Computed values

formula & case & functional & remark & minimum nonbonded F(ads)···Cl(surf) distance [angstrom] & largest Δd(F-F) on adsorption [angstrom] \\
\hline
F$_{2}$ adsorbate on dimerized Si$_{0.5}$Ge$_{0.5}$(100), 2×1 reconstruction, every dimer atom carrying exactly one Cl & molecular adsorption, coverage 0.82 nm⁻² & r2SCAN+rVV10 & one random arrangement of the alloy; at best metastable, as a reacted form is lower in r2SCAN+rVV10 & 2.67 & 0.026 \\